| crystal | symmetry | case | measured | method | remark | result |
|---|---|---|---|---|---|---|
| Ga2PAs | #156 | using the In2PAs cell parameters | - | DFT-PBEsol | - | incompressibility 21 GPa |
| WMo3Te8 | Pm | -1% uniaxial strain along [010] | - | r²SCAN+rVV10 | - | N(E) within ~0.4 eV of EF 0.316 states/eV per atom |
| Ni3PtFe2Mn2 | #38 | - | - | DFT-PBEsol | - | volume 12 A^3/atom |
| TaLi5S5 | #12 | - | - | HSE06@PBE | - | calculated band gap Eg 1.8 eV |
| GeSi5N8 | #6 | - | - | GLLB-SC | - | calculated smallest direct gap 6.463 eV |
| Nb2TaZrN4 | #156 | - | - | DFT-r2SCAN | - | ρ_calc 9.555 g/cc; mean NN distance 2.230 Å; lattice parameter a 2.985 Å; c 11.57 Å; mean bond length between the Zr site and its 6 nearest neighbours 2.313 Å |
| MoWSiN | #25 | uniaxial strain ε = +3% along [010] | - | DFT-PBEsol | - | N(E) within ~0.2 eV of EF 0.390 states/eV per atom; mean Fermi speed 3.926 10⁵ m/s; E_strained − E_unstrained 8.543 meV/atom; stress along the uniaxial loading direction (positive for tension) 7.756 GPa |
| GeSi3O8 | Pmmm | +1.6% biaxial strain in the (001) plane | - | DFT-PBEsol | - | d_max from O to its first coordination shell 1.886 Å; strain component in the direction normal to (001) -0.457 % |
| TiZrHfGeO8 | #82 | under biaxial strain of +3% in the (001) plane, other dimensions fixed | - | PET-OMAD-S (machine-learned potential) | - | E_strained − E_unstrained 30.96 meV/atom; mean in-plane stress σ∥ (positive = tensile) 14.82 GPa |
| InN | #216 | - | InN (P63mc): Debye temperature = 660 K (298 K) | DFT-PBEsol | - | transverse sound velocity vt of the polycrystalline aggregate 2.768 km/s; θD^el 371.1 K |
| PbTe | #225 | - | Debye temperature = 130 K (rock salt, 300 K) | r²SCAN+rVV10 | - | θD^el 187.1 K |
| GeSb2S4 | - | 2D sheet, in-plane strain: +0.5%, biaxial | - | RPBE | doubtful | electron affinity 4.8 eV |
| PtMnTe2 | #164 | uniaxial strain ε = +0.75% along [11-20] | - | DFT-PBE | - | volume 22 A^3/atom |
| SiSn | #225 | - | - | DFT-r2SCAN | - | E_f 0.4 eV atom⁻¹ |
| Zn3CdS2Se2 | #35 | under biaxial strain of +2.4% in the (100) plane, other dimensions fixed | - | DFT-PBE | - | direction-averaged hole mass mh (harmonic mean) 0.261 m_0; E_strained − E_unstrained 10.54 meV/atom; mean in-plane stress σ∥ (positive = tensile) 3.024 GPa |
| Cd2Mg2S3Te | P3m1 | - | - | DFT-PBE | - | incompressibility 47 GPa |